{"formula": "Ba2Pt6BSb", "sg": "#166", "xc": "r²SCAN", "ε′(633 nm)": -2.1, "ε2 at 633 nm": 18}